Calculated properties

r2SCAN+rVV10 gives Ba2Bi2SeSr2 (space group I4/mmm, #139) a shear modulus of 17.6 GPa, a Young's modulus of 44.5 GPa, a Poisson ratio of 0.26, a density of 5.38 g/cm³, a hydrostatic bulk modulus of 31.3 GPa and a universal anisotropy index of 1.9. DFT (r2SCAN) gives ZrIrAl (space group Amm2) a states at the Fermi level of 0.62 per eV per atom. DFT (r2SCAN) gives NbO8P2Tl (space group P2_1/c, #14) a bulk over shear modulus of 1.38, a longitudinal sound speed of 3.90 km/s, a transverse sound speed of 2.37 km/s, a mean sound speed of 2.62 km/s, a Debye temperature of 314 K and a minimum lattice thermal conductivity of 0.78 W/(m K). DFT (r2SCAN) gives NiSc2Zn (space group P4/mmm, #123) an interband ε2 (3 eV) of 11 and an interband ε2 (5 eV) of 9.4. DFT (r2SCAN) predicts that 119Sn Mössbauer spectroscopy of AlN2SnTi4 (space group P-6m2, #187) has an isomer shift against CaSnO3 or SnO2 (Sn) of 1.93 mm/s, a quadrupole splitting (Sn) of 2.14 mm/s, a field gradient Vzz (Sn) of -25.8 ×10²¹ V/m² and a field gradient's asymmetry (Sn) of 0.00. DFT (r2SCAN) predicts that HfTiPd (space group P4/mmm) has a reflectance (450 nm) of 62 %, a reflectance (550 nm) of 60 %, a reflectance (633 nm) of 63 % and a reflectance (650 nm) of 62 %. r2SCAN+rVV10 gives Cl4F2Os (space group P-1, #2) a volume of 20.1 Å³/atom. DFT (r2SCAN) predicts that InSc4 (space group I4/m, #87) has a magnetic moment of 0.51 μB/atom.